Within HSE06@PBE, GeSnO2 [P4mm] is found to have a computed smallest direct gap of 1.605 eV.
tetragonal Cl3Cs2I3Sn2 [P-4m2] was studied in PBE, where its average electron effective mass equals 0.24 m_e.
Within LDA, trigonal S6Sn2Ta [P-3m1] (remark: doubtful: it includes the strain energy of another functional's geometry) is found to have a formation energy of -0.70 eV atom⁻¹.
delta-tungsten mononitride [P-6m2] (under uniaxial strain of -1.6% in the [1-100] direction) was studied in SevenNet-0 (machine-learned potential) (remark: without LO-TO splitting), where its highest Γ-point phonon frequency equals 309 cm-1.
tetragonal La2Li2O10V3 [I4/mmm] was studied in PBE+U, where its V/N equals 11.8 Å³/atom.
MoSb [P-6m2] was studied in r²SCAN, where its V/N equals 19.8 Å³/atom.
orthorhombic IrO4Ta [Cmmm] was studied in PBE, where its θ_D from the mean sound velocity equals 388.6 K.
Within MACE-MPA-0 (machine-learned potential), NbAs [I41md] is found to have a Hill-averaged shear modulus G_H of 96.12 GPa, a VRH-averaged elastic modulus E of 244.1 GPa, an elastic modulus C11 of 323.7 GPa, an elastic modulus C12 of 144.8 GPa, an elastic modulus C13 of 115.6 GPa and an elastic modulus C33 of 225.5 GPa.